Simulation summary

Q: What does RPBE//r²SCAN+rVV10 give for the etch step (*Si)(*SiH)2Si(OH) + H2O(g) → (*Si)(*SiH)Si(OH)2 + *SiH2 (H2O breaking the Si-Si chain bond) on Si(110), with one H on each top Si atom (1.25 nm² cell) (remark: not checked against measurements)?
A: The adsorption energy before reaction (negative if bound) is -0.12 eV, the reaction energy (from the separated reactants to the product) is 0.95 eV and the reaction energy (from the separated reactants to the product, at the best site found) is 0.83 eV.

Q: What does HSE06-D3(BJ)//r²SCAN+rVV10 give for the etch step (*O)SiF3 + CF2(g) → SiF3-CF2-*O (CF2 inserting into the Si-O back bond; once the site has reacted with 2 HF) on SiO2(101) (α-cristobalite, 4.9 F/nm²) (computational cell spanning 1.63 nm² in the surface plane) (remark: not checked against measurements)?
A: The adsorption energy before reaction (negative if bound) is -0.44 eV and the reaction energy (from the separated reactants to the product) is -0.96 eV.

Q: What does RPBE//r²SCAN+rVV10 give for the etch step (*Ge)2(*GeF)SiF + HF(g) → (*Ge)(*GeF)SiF2 + *GeH (HF breaking the Si-Ge back bond) on (100)-oriented Si0.5Ge0.5 with a 2×1 surface whose dimer atoms each carry one F (Si site with initial bond lengths Si-F 1.59 Å and Si-Ge 2.38, 2.38, 2.46 Å, breaking the 2.38 Å bond, 1.22 nm² cell) (remark: not checked against measurements; one random arrangement of the alloy)?
A: The adsorption energy before reaction (negative if bound) is -0.12 eV and the reaction energy (from the separated reactants to the product) is -0.29 eV.